Calculated properties

Within r2SCAN, monoclinic Ba-Ca-Ag compound BaCaAg [P21/c, #14] is found to have a surface energy of the lowest termination of the easiest face of 0.35 J/m² and a work function of the lowest termination of the easiest face of 2.34 eV.
tetragonal Hf2Te (hafnium telluride) [P4/nmm, #129] was studied in r²SCAN+rVV10, where its surface energy of the lowest termination of the easiest face equals 0.24 J/m² and its work function of the lowest termination of the easiest face equals 3.94 eV.
Within r2SCAN, tetragonal ScMn4P2 (scandium manganese phosphide) [P42/mnm, #136] is found to have a surface energy of the lowest termination of the easiest face of 1.18 J/m² and a work function of the lowest termination of the easiest face of 4.00 eV.
monoclinic Sr-Rh-Zn compound Sr3RhZn3 [C2/m, #12] was studied in r²SCAN+rVV10, where its surface energy of the lowest termination of the easiest face equals 0.49 J/m².
Within r2SCAN, cubic Ti3Cu3O (titanium copper oxide) [Fd-3m, #227] is found to have a surface energy of the lowest termination of the easiest face of 1.74 J/m² and a work function of the lowest termination of the easiest face of 3.47 eV.
tetragonal Th-Bi compound ThBi2 [P4/nmm, #129] was studied in r²SCAN+rVV10, where its surface energy of the lowest termination of the easiest face equals 0.72 J/m².
hexagonal Gd-Mg-In compound GdMgIn [P-62m, #189] was studied in r2SCAN, where its surface energy of the lowest termination of the easiest face equals 1.06 J/m².
tetragonal Mn-Ru-Sn compound MnRuSn4 [I422, #97] was studied in r2SCAN, where its surface energy of the lowest termination of the easiest face equals 0.61 J/m² and its work function of the lowest termination of the easiest face equals 4.48 eV.
ThAlGe [I41md] was studied in r2SCAN, where its surface energy of the lowest termination of the easiest face equals 0.90 J/m².
Within r2SCAN, monoclinic Ti2V2C3 (titanium vanadium carbide) [C2/m, #12] is found to have a surface energy of the lowest termination of the easiest face of 2.13 J/m² and a work function of the lowest termination of the easiest face of 4.14 eV.
Within r2SCAN, monoclinic Hf2Zr2C3 (hafnium zirconium carbide) [C2/m, #12] is found to have a surface energy of the lowest termination of the easiest face of 2.08 J/m² and a work function of the lowest termination of the easiest face of 3.41 eV.
Within r2SCAN, cubic Y4Ge3 (yttrium germanide) [I-43d, #220] is found to have a surface energy of the lowest termination of the easiest face of 1.19 J/m² and a work function of the lowest termination of the easiest face of 3.74 eV.
Sc3Fe2Si3 [Cmcm] was studied in r2SCAN, where its surface energy of the lowest termination of the easiest face equals 1.32 J/m².
Within r²SCAN+rVV10, LaB6 [Pm-3m] is found to have a surface energy of the lowest termination of the easiest face of 1.86 J/m² and a work function of the lowest termination of the easiest face of 3.89 eV.
Within r2SCAN, tetragonal Ba-Al compound BaAl4 [I4/mmm, #139] is found to have a surface energy of the lowest termination of the easiest face of 0.68 J/m².
Within r²SCAN+rVV10, L21 ScPt2In is found to have a surface energy of the lowest termination of the easiest face of 1.37 J/m².
Within r2SCAN, Sc3Te2Se2 [C2/m] is found to have a surface energy of the lowest termination of the easiest face of 0.32 J/m² and a work function of the lowest termination of the easiest face of 3.90 eV.
rhombohedral Zr5C4 (zirconium carbide) [R-3m, #166] was studied in r2SCAN, where its surface energy of the lowest termination of the easiest face equals 1.27 J/m² and its work function of the lowest termination of the easiest face equals 3.64 eV.
Within r2SCAN, BaTaO3 [Pm-3m] is found to have a surface energy of the lowest termination of the easiest face of 0.50 J/m² and a work function of the lowest termination of the easiest face of 1.51 eV.
rhombohedral Sc4TeS2 [R-3m, #166] was studied in r2SCAN, where its surface energy of the lowest termination of the easiest face equals 0.65 J/m² and its work function of the lowest termination of the easiest face equals 3.13 eV.
orthorhombic Sc5As4Se [Immm, #71] was studied in r2SCAN, where its surface energy of the lowest termination of the easiest face equals 0.69 J/m² and its work function of the lowest termination of the easiest face equals 3.74 eV.
Within r2SCAN, tetragonal Mn-Fe compound Mn13Fe3 [P4/mmm, #123] is found to have a surface energy of the lowest termination of the easiest face of 1.86 J/m².
Within r²SCAN+rVV10, Y5Co2B6 [R-3m] is found to have a surface energy of the lowest termination of the easiest face of 1.23 J/m² and a work function of the lowest termination of the easiest face of 2.93 eV.
Within PBEsol, La3Sb2Te [Immm] is found to have a surface energy of the lowest termination of the easiest face of 0.55 J/m² and a work function of the lowest termination of the easiest face of 3.33 eV.